formula & symmetry & system & theory & remark & result \\
\hline
homogeneous gas reaction in which TiF$_4$ and BBr$_3$ swap ligands to yield TiBrF$_3$ and BBr$_2$F & - & - & ωB97X-D3(BJ) & - & length of the newly formed B–F bond in the second product 1.31 Å; MBO(B–F) for the new bond in the second product 1.29; q$_{Hirshfeld}$(B) in product 2 0.20 e \\
saddle point for the gas-phase SiBr$_4$ + CH$_3$SH → SiBr$_3$SCH$_3$ + HBr protonolysis reaction & - & singlet path & ωB97X-D3(BJ) & - & Si···Br separation in the bond undergoing cleavage 2.85 Å; Si-Br Mayer bond order (breaking bond) 0.47; H···S separation in the bond undergoing cleavage 1.46 Å; H-S Mayer bond order (breaking bond) 0.67; Si···S separation in the nascent bond 2.22 Å; MBO of the forming Si–S bond 0.90 \\
NiAl & Pm-3m & K migration by the vacancy mechanism, on Ni's site, paired with a vacancy of Ni & DFT (r2SCAN) & this method missed its lab check; may not be converged with the cell's size; an upper bound & activation energy for diffusion with a frozen-in vacancy concentration 2.59 eV \\
A-La$_2$O$_3$ & - & C-on-O substitution, net spin 0 μB at charge +4 and 1 μB at charge +3, in a metastable form at charge +3 & hybrid DFT (HSE06) & it has rearranged away from the named sites; one charge is never the lowest (negative U); an unsure charge correction; the host also self-traps holes; such values missed their lab check & free-to-bound emission linewidth at 0 K (hole capture in charge state +3) 0.57 eV \\
GaP & F-43m & As on Ga's site at the Ga core of the 90° Shockley partial, Burgers vector 1/6⟨112⟩, line along ⟨110⟩, glide plane (111), core structure: glide set, with the double-period reconstruction, one defect per 15.4 Å of line & DFT (r2SCAN) & not checked against measurements & (+2/+1) transition level above the bulk valence band maximum for the defect in bulk material 0.43 eV; (+1/0) transition level above the bulk valence band maximum for the defect in bulk material 0.87 eV \\
monoclinic HfO$_2$ & - & C–Nb defect pair (C$_\text{O}$–Nb$_\text{Hf}$), charge +3, on the O site with 3 Hf at 2.04 to 2.14 Å & DFT (r2SCAN) & - & Bader effective charge of an individual O atom at a distance of 1.5 Å from the defect center -1.17 e; Bader effective charge of an individual O atom at a distance of 1.6 Å from the defect center -1.19 e; Bader effective charge of an individual O atom at a distance of 2.3 Å from the defect center -1.32 e; Bader effective charge of an individual O atom at a distance of 2.4 Å from the defect center -1.29 e; Bader effective charge of an individual O atom at a distance of 2.6 Å from the defect center -1.29 e; Bader effective charge of an individual O atom at a distance of 2.8 Å from the defect center -1.31 e \\
Aurivillius-phase SrBi2Ta2O9 & Cmc21 & W on Sr's site & G₀W₀@r²SCAN + r²SCAN relaxation energies & spin-orbit coupling matters here, and is left out; less sure for a partly filled d or f shell; the host's gap is unsure; not converged with the cell's size; not checked against measurements & ε(4+/3+) − E$_v$ 2.88 eV \\
the reaction Ir(EtCp)(cod)* + O* → Ir(EtCp)* + cyclo[CH(O)CH2CH2CHCHCH2CH2CH]* on Ir(100) & - & cod: 1,5-cyclooctadiene & harmonic transition-state theory on rev-vdW-DF2 & this method missed its lab check on barriers; the path may rise further; only an estimate, as no saddle converged & log10 of the site-normalized forward rate constant in s⁻¹ at unit coverages, 200 °C 4.4; log10 of the site-normalized forward rate constant in s⁻¹ at unit coverages, 300 °C 5.7; log10 of the site-normalized forward rate constant in s⁻¹ at unit coverages, 400 °C 6.7; 300 °C reverse rate constant per site at unit coverages, log10(k/s⁻¹) -19.4 \\
single sulfur atom on a suspended single-layer 1H-WSe$_2$ membrane with one selenium atom missing from its upper side & - & at the transition state for passing through & r²SCAN+rVV10 & bonds of the sheet break open & sheet distortion energy ΔE$_{dist}$ 4.00 eV; total spin magnetic moment 0.00 Bohr magnetons \\
Au adsorbed on free-standing single-layer TiS$_3$ & - & - & rev-vdW-DF2 & depends on the cell's size; a carrier spreads over the cell; not checked against measurements & neutral-state formation energy with face-centred cubic gold as the reference phase 1.81 eV \\
clean β-Si$_3$N$_4$(10$\bar{1}$0) surface & - & surface N atom (bonded to H and 2 Si; donating an H bond to N; level with the adsorbate-free surface's top heavy atom) beside reacted acetic acid (split into C2H3O2 (on Si) and H (on N)), coverage 0.76 per nm² & r²SCAN ΔSCF on r²SCAN+rVV10 geometries & its lab check passed, but had no case like this; other products may be lower & N 1s core ionization energy (relative to the vacuum level of the surface with no adsorbate, calibrated using one experimental peak) 403.19 eV; N 1s chemical shift referenced to the substrate's own N 1s line -0.33 eV; N 1s core-level shift excluding final-state screening, relative to the same line of the substrate -0.74 eV; final-state contribution to the N 1s core-level shift relative to the substrate peak 0.41 eV \\
amorphous multicomponent oxide with In, Ga and Zn cations in a mole ratio of 1:2:1 & - & O atom (neighbours Ga at 1.81 Å (which has 4 O), Zn at 1.98 Å (4 O), In at 2.06 Å (5 O)), defect-free, quenched sample 5, 1 eV broadening, energy scale calibrated to ZnO's measured peak & r²SCAN with half a core hole & not checked against measurements; a learned potential made the glass & O K-edge σ$_{abs}$ at peak 1 of 2 0.78 Mb; O K-edge XAS intensity at the top of peak 2 of 2 (as a cross section) 1.22 Mb \\
OH⁻-induced rupture of the Si–C bond of SiF$_3$-CH$_2$Si(OH)$_3$ (a molecular model of SiC or SiCO) in aqueous media & - & 3 further explicit waters, etchant at 1 mol/L, associative path & ωB97M-V/SMD//B3LYP-D4 & this method missed its lab check & ΔG‡ at 25 °C (maximum rise in G from the reactants or any prior on- or off-path minimum) 140.9 kJ mol⁻¹; decadic logarithm of the Eyring–Polanyi rate per bond in s⁻¹ at 25 °C with etchant at 1 mol dm⁻³ -11.9; common logarithm of the per-bond second-order rate constant k$_2$ in L mol⁻¹ s⁻¹ (Eyring theory, 25 °C, infinite dilution) -0.3 \\
amorphous multicomponent oxide with In, Ga and Zn cations in a mole ratio of 5:1:6 & - & Zn atom (neighbours O at 1.92, 1.97, 1.97 and 2.04 Å; nearest metal Zn at 2.67 Å; 3.81 Å from the defect) at interstitial H (charge +1; as a hydroxyl; nearest metals Ga at 2.4 Å, In at 2.6 Å, Zn at 2.9 Å, In at 3.1 Å and In at 3.2 Å) & DFT (r2SCAN) & such values missed their lab check; a learned potential made the glass & nuclear quadrupole coupling constant C_Q of ⁶⁷Zn 22.4 MHz; EFG asymmetry parameter η 0.70 \\
gaseous SnCp2 & - & name: bis(cyclopentadienyl)tin & G0W0@ωB97X-D3(BJ)//ωB97X-D3(BJ) & - & negative of the energy of occupied level 1 relative to vacuum, counted from the highest, degenerate levels grouped 8.0 eV \\
amorphous-phase Al$_3$O$_3$N & - & reaction Al-N + NH3 → Al-NH2 + H-N of one molecule with one Al-N bond, at one 1.88 Å bond picked for a low transition state and for a low product, with the attacked Al bonded to 4 O and 1 N, and the leaving N to 4 Al at angles of 89°, 109° and 110° to the bond & r²SCAN+rVV10 & a learned potential made the glass; other bonds change too; the attacked bond doesn't fully break & ZPE correction to the barrier measured from the separated reactants (free gas and empty glass) 0.02 eV; zero-point energy correction to the reaction energy (relative to the free gas and the empty glass) 0.14 eV \\
amorphous multicomponent oxide with In, Ga and Zn cations in a mole ratio of 2:3:1 & - & Ga atom (bonded to 4 O; to 5 O without the defect; 2.20 Å from the defect) at an O vacancy (charge +2; the missing O was bonded to 2 In and 2 Ga; nearest metals Ga at 2.2 Å, In at 2.4 Å, In at 2.5 Å, Ga at 3.0 Å and Ga at 3.3 Å) & DFT (r2SCAN) & such values missed their lab check; a learned potential made the glass & C_Q (e²qQ/h) of ⁷¹Ga -14.3 MHz; EFG asymmetry parameter η 0.46 \\
reaction TiCpCl3* → TiCpCl2* + Cl* on Al-terminated γ-TiAl(110) precovered with 3.7 CH3CH(CH2)CH3 per nm² & - & 1.37 nm² cell & RPBE//rev-vdW-DF2 & the surface itself rearranges; the barrier may be too high, as the path starts above the reactants' lowest state; the layer rearranges into a higher form than its reference, and a lower one may exist; may include a further rebuilding of the surface; the reactant is unbound in this method, so this means little & activation barrier relative to the adsorbed reactant 1.89 eV \\
the gas-phase dissociation TaCl5(PH3) → TaCl4(PH3) + Cl & - & - & CCSD(T)//ωB97X-D3(BJ) & not checked against measurements & bond dissociation energy at 0 K 3.64 eV \\
HCOOH* → COOH* + H* on Mo(321) already carrying 6.3 × 10¹⁴ Br adatoms/cm² & - & 1.11 nm² cell & r²SCAN+rVV10//rev-vdW-DF2 & the same calculation in rev-vdW-DF2 missed its lab check on clean surfaces' barriers; any barrier to entering the layer is left out & transition-state energy relative to the gas-phase reactant -0.75 eV \\
bare, unpassivated NiSi(010) (space group No. 62, Pnma setting, b shortest) & - & N atom (bonded to 2 C and Si, and to Si of the surface) of intact adsorbed SiH3(NEt2), coverage 0.89 per nm² & PBEsol ΔSCF on r²SCAN+rVV10 geometries & its lab check passed, but had no case like this; the thin slab distorts; the surface is metastable, as it has a lower form & BE(N 1s) relative to the Fermi edge with single-line experimental calibration 399.96 eV \\
Si dangling-bond defect backed by Ge, O and Si, one each, near the interface of HfO$_2$/SiO$_2$ on Si$_{0.5}$Ge$_{0.5}$(001) strained to Si & - & 0.7 Å into the Si0.5Ge0.5 from interface 1, the upper (001) face of Si0.5Ge0.5 against SiO2, total charge 0, reaction: Si• + H2 → Si-H + H & DFT (r2SCAN) & one path at one site in one model; the same calculation in HSE06 missed its lab check & reaction energy from isolated reactants to isolated products 1.12 eV \\
C-type Y$_2$O$_3$ & - & Cu-on-Y substitution, on the Y site with 6 O neighbours at a mean 2.28 Å, net spin 2 μB at charge 0 and 1 μB at charge -1, in a metastable form at charge 0 & DFT (r2SCAN) & this method missed its lab check & ε(0/-) − E$_v$ 1.04 eV; E$_c$ − ε(0/-) 3.63 eV \\
Ga vacancy near the SiO$_2$ interface on both polar faces of Al$_{0.25}$Ga$_{0.75}$N & - & 5.8 Å into the Al0.25Ga0.75N from interface 1, the metal face, (0001), of Al0.25Ga0.75N against SiO2, at a site bonded to 4 N, Fermi level at the VBM of Al0.25Ga0.75N, against α-Ga & hybrid DFT (HSE06) & one site in one model; the defect moves or rebonds away from this site; not converged with the cell's size; a hybrid's energy for a metal is a doubtful reference; not checked against measurements & formation energy, charge state +2 5.54 eV \\